| crystal | space group | system | method | remark | result |
|---|---|---|---|---|---|
| Si_Nb in NbSi$_2$(10$\bar{1}$2) (Si termination, depth 3.3 Å) | - | - | BEEF-vdW on rescaled rev-vdW-DF2 geometries | the same calculation in rev-vdW-DF2 missed its lab check on pure metals | substitution energy (Si taken from solid Si, Nb returned to solid Nb) 3.59 eV; segregation energy (from the like site 4.1 Å deep, negative if this site is favored) -0.51 eV |
| CSnTi$_2$ MAX phase | - | - | RPBE | not checked against measurements | Fermi surface area summed over both spins 22.6 Å⁻²; mean Fermi velocity 5.23 ×10⁵ m/s; density of states at the Fermi level 0.461 states/(eV atom) |
| gas-phase dissociation iPrCp⁻ → C8H10 (SMILES CC(C)C1=CC=C[C]1) + H⁻ | - | parent molecule: isopropylcyclopentadienyl radical | ωB97M-V//ωB97X-D3(BJ) | not checked against measurements | dissociation energy at 0 K 5.83 eV |
| Ge-doped m-ZrO$_2$ (P21/c), 6.25 cat% Ge | - | epitaxially strained to the (111) plane of the polar phase at +2% biaxial strain, in its own lowest-energy orientation, single Zr$_{30}$Ge$_2$O$_{64}$ SQS | r2SCAN+rVV10 | not checked against measurements; the polar phase is strongly distorted | energy relative to the polar Pca21 film 7.2 meV per formula unit |
| bare amorphous InGaZnO4 | - | surface Zn atom (bonded to 3 O, and to As of the adsorbate; 1.6 Å below the adsorbate-free surface's top heavy atom) beside intact adsorbed AsH3, coverage 0.86 per nm² | HSE06 ΔSCF on r2SCAN+rVV10 geometries | its lab check passed, but had no case like this; one small patch, and a learned potential made the glass; its calibration, in a metal, may not carry over | core-level Zn 2p3/2 binding energy (from the vacuum level of the adsorbate-free surface, calibrated to one measured line) 1027.82 eV |
| Co (0001), bare | - | full inhibitor layer of ethanol (bound by EtOH → C2H5O* + ½ H2), 1.47 nm² surface unit cell, packing density 5.4 molecules/nm² | RPBE//r2SCAN+rVV10 | r2SCAN+rVV10 missed its lab check on layers' densities and losses | mean reaction energy per molecule 0.30 eV; reaction energy of putting back the most weakly held molecule 0.83 eV |
| O atom adsorbed on an otherwise clean β-Mo$_2$N(001) slab | - | adsorbate density 0.69 nm^-2 | RPBE | the same calculation in r2SCAN+rVV10 missed its lab check; the surface is metastable, as it has a lower form | adsorption energy (negative if bound) -5.65 eV; adsorption energy (against half a free O2 molecule) -2.75 eV |
| Al$_7$BN$_8$ | Cm | Al-site Ti, alloy with ordered site occupancy, 4b crystallographic site with 4 adjacent nitrogen atoms, 1.90 Å away on average | DFT-HSE06 | this method missed its lab check on levels | zero phonon line (hole capture at charge 0) 3.12 eV; relaxation energy (hole capture at charge 0) 0.83 eV; mean phonon energy (hole capture at charge 0) 90 meV; lower bound on the Huang Rhys factor (hole capture at charge 0) 9.2; classical barrier to nonradiative capture (hole capture at charge 0) 1.58 eV; emission peak if radiative (hole capture at charge 0) 2.29 eV |
| gas-phase elimination of the SiH$_3$⁻ anion from Sb(SiH$_3$)$_3$⁻ to leave Sb(SiH$_3$)$_2$ | - | - | ωB97M-V//ωB97X-D3(BJ) | not checked against measurements | dissociation energy at 0 K 1.34 eV |
| HfB$_2$ (hafnium boride) | P6/mmm | Cu in solid solution, Δμ$_i$ ≤ 0 and vacancy E$_f$ ≥ 0 as the only bounds on the rich limits, no limits from other compounds | RPBE on r2SCAN geometries | the same calculation in r2SCAN missed its lab check; may not be converged with the cell's size; this route is in doubt | equilibrium activation energy of diffusion by Hf vacancies, from its most stable site (Hf-rich) 12.31 eV; equilibrium activation energy of diffusion by Hf vacancies, from its most stable site (B-rich) 5.85 eV |
| alpha-Ga$_2$O$_3$ | - | N interstitial, using elemental reference phases for the atomic chemical potentials | DFT-HSE06 | a lower state may be missing; an unsure finite-size correction; not checked against measurements | formation energy with Fermi level at valence band top (charge +5) -4.05 eV |
| aqueous cleavage of the Si-O bond of Si(CH3)3-OSi(OH)3 (a cluster model of a silylated oxide or low-k film) by water (helped by F⁻) | - | direct mechanism with no adduct intermediate, 3 additional explicit waters, etchant concentration 1 mol/L | PBE0-D3(BJ)/SMD//B3LYP-D4 | this method missed its lab check | Gibbs energy of the reactant complex relative to the separated reactants (25 °C) 5.5 kJ/mol; Gibbs energy of the transition state relative to the separated reactants (Si-O forms, Si-O breaks and H transfer, 25 °C) 114.7 kJ/mol; Gibbs energy of the product complex relative to the separated reactants (25 °C) 19.7 kJ/mol |
| bixbyite In2O3 | Ia-3 | N on O's site next to Si on In's site, charge 0, on the In site with 6 O at 2.13 to 2.23 Å | DFT-r2SCAN | - | Bader charge of O (mean over 2 atoms 2.1 Å from the defect's centre) -1.48 e; Bader charge of O (one atom 2.2 Å from the defect's centre) -1.49 e; Bader charge of In (one atom 2.7 Å from the defect's centre) 1.90 e; Bader charge of O (one atom 2.8 Å from the defect's centre) -1.27 e; Bader charge of In (mean over 2 atoms 2.8 Å from the defect's centre) 1.88 e; Bader charge of O (mean over 2 atoms 3.5 Å from the defect's centre) -1.29 e |
| TiSi2 | Cmcm | interstitial O, most stable site, O next to 2 Si and 2 Ti, O taken from O2 gas | DFT-r2SCAN | not checked against measurements | solution energy (without zero-point energy) -0.67 eV; solution energy (with zero-point energy) -0.63 eV |
| non-crystalline SiO$_2$ with 4.1 surface OH groups per square nanometer | - | reaction O-H* + BuCCH → O-(BuCCH·H)* (BuCCH = 1-hexyne), 1.45 nm² of surface per supercell | r2SCAN+rVV10 | not checked against measurements; one patch of a glass that a learned potential made; the slab has a lower form | reaction energy (from the separated reactants to the adsorbed products, with the surface annealed) -1.70 eV |
| a free-standing (100) film of 6 cation layers cut from antipolar orthorhombic (Pbca) HfO2 | - | indexed on a 10.0 × 5.2 × 5.0 Å cell, with 2 × (O added as a peroxide) on each face per 26 Å² cell | HSE06 on r2SCAN+rVV10 geometries | not checked against measurements | surface energy (mean of both faces, relative to the crystal and free O2 at 0 K) 2.32 J/m2; energy relative to the bulk monoclinic (P21/c) phase and free O2 at 0 K 692.0 meV per cation; energy of the crystal that it was cut from relative to the bulk monoclinic (P21/c) phase 57.8 meV per cation; energy change from the bare film (per O added as a peroxide, taking up O2, negative if favorable) 0.302 eV; magnitude of the difference between its faces' vacuum levels 1.47 eV; change in ionisation energy from the bare film (from the bulk band edge, mean of both faces) 1.17 eV |